Computed values

At the r2SCAN level, monoclinic Hf1 P4 Sc2 Y1 [P2/m] shows a bulk elastic modulus of 110 GPa.
According to r2SCAN, La2PtZn4Ge3 [P-4m2] has a number of electrons in occupied 3d states per Zn atom of 9.9, a zinc 3d band centre (filled states only, Fermi level at zero) of -7.76 eV, a number of electrons in occupied 4s states per Ge atom of 1.5, a germanium 4s band centre (filled states only, Fermi level at zero) of -9.01 eV, a number of electrons in occupied 4p states per Ge atom of 3.5 and a germanium 4p band centre (filled states only, Fermi level at zero) of -3.15 eV.
According to r2SCAN, orthorhombic In5 Mg6 Sn1 [Immm] has a reflectance at 450 nm of 82 %, a reflectance at 550 nm of 82 %, a reflectance at 633 nm of 79 % and a reflectance at 650 nm of 78 %.
According to r2SCAN, CaTa2Rh3 [P4/mmm] has a reflectance dip wavelength of 470 nm and a reflectivity at the bottom of the spectral dip of 42 %.
According to r2SCAN, monoclinic Ca2 La1 Ni2 [C2/c] has a density of states at the Fermi level of 0.70 per eV per atom.
At the r2SCAN level, orthorhombic Al2 Sn2 Sr3 [Immm] shows an interband contribution to ε2 at 0.5 eV of 3.4, an interband contribution to ε2 at 0.75 eV of 4.6, an interband contribution to ε2 at 1 eV of 9.2, an interband contribution to ε2 at 1.25 eV of 9.4, an interband contribution to ε2 at 1.5 eV of 9.9 and an interband contribution to ε2 at 2 eV of 16.
At the r²SCAN+rVV10 level, Cs2RbCa2Cl7 [I4/mmm] shows an average QTAIM charge of Cs of 0.87 e, an average QTAIM charge of Rb of 0.90 e, an average QTAIM charge of Ca of 1.58 e and an average QTAIM charge of Cl of -0.83 e.
At the r2SCAN level, orthorhombic Ir4 Sc4 Y3 [Immm] shows a bulk elastic modulus of 109 GPa.
According to r²SCAN+rVV10, BiSb2As [R3m] has a shortest Sb–As bond length of 2.75 Å and a shortest Bi–Sb bond length of 2.93 Å.
According to r2SCAN, orthorhombic Ba1 In1 Sn4 [Immm] has a 11 component of the elastic stiffness tensor in Voigt notation of 76.7 GPa, a 12 component of the elastic stiffness tensor in Voigt notation of 21.7 GPa, a 13 component of the elastic stiffness tensor in Voigt notation of 29.0 GPa, a 22 component of the elastic stiffness tensor in Voigt notation of 75.6 GPa, a 23 component of the elastic stiffness tensor in Voigt notation of 18.2 GPa and a 33 component of the elastic stiffness tensor in Voigt notation of 47.7 GPa.
At the r2SCAN level, tetragonal Cu2 Pd1 Zr3 [P4/mmm] shows a Bader volume averaged over Zr sites of 15.4 Å^3, a Bader volume averaged over Pd sites of 22.6 Å^3 and a Bader volume averaged over Cu sites of 18.8 Å^3.
According to r2SCAN, orthorhombic Ag6 Ca3 In5 [Immm] has a Bader volume averaged over Ca sites of 15.4 Å^3, a Bader volume averaged over Ag sites of 23.7 Å^3 and a Bader volume averaged over In sites of 26.8 Å^3.
According to HSE06, monoclinic La6 Sb2 Se1 Te3 [C2/m] has a calculated band gap including spin-orbit coupling of 0.00 eV.
According to r2SCAN, monoclinic Bi1 Na3 Sc2 Se6 [C2/m] has a me* along [101] of 1.1 mₑ, a b-axis electron effective mass of 1.6 mₑ and an electron effective mass me* at 3° to [10−1] of 2.0 mₑ.
According to r2SCAN, Ca2MgTaO6 [P21/c] has an average QTAIM charge of Ca of 1.61 e, an average QTAIM charge of Mg of 1.76 e, an average QTAIM charge of Ta of 2.98 e and an average QTAIM charge of O of -1.33 e.
According to r2SCAN, monoclinic Mo1 Nb3 Ti1 [Cm] has a titanium 3d density of states at the Fermi energy per eV per titanium atom of 1.35, a niobium 4d density of states at the Fermi energy per eV per niobium atom of 0.92 and a molybdenum 4d density of states at the Fermi energy per eV per molybdenum atom of 0.66.
According to r2SCAN, tetragonal Mg1 Pt2 Y2 [P4/mbm] has a reflectance dip wavelength of 460 nm and a reflectivity at the bottom of the spectral dip of 43 %.
According to r2SCAN, tetragonal Mn1 Si2 W1 Y1 [I-4m2] has a V/N of 17.0 Å³/atom.
According to HSE06, cubic Br6 Fr2 K1 Sb1 [Fm-3m] has a calculated bandgap of 3.60 eV.
At the r²SCAN+U+rVV10 shifted to the HSE06 gap level, Rb3Tl3CrBr8 [C2/m] shows a zero-frequency electronic refractive index of 1.76, an optical dielectric constant of 3.10, a 589 nm refractive index of 1.80, a zero-frequency electronic birefringence Δn(0) of 0.041, a birefringence value (Δn) at λ = 589 nm of 0.045 and an Abbe value of 28.
According to r²SCAN+U, monoclinic Fe2 O7 P1 V1 [Cm] has an E_f of -2.16 eV/atom.
At the r2SCAN level, orthorhombic Al4 Ir1 Pd2 [Cmmm] shows an E_f of -0.84 eV/atom.
According to r²SCAN+rVV10, K3Pm2AcSe6 [C2/m] has an E_f of -2.05 eV/atom.
At the r2SCAN level, La3Ni2Si4 [C2/m] shows an E_f of -0.82 eV/atom.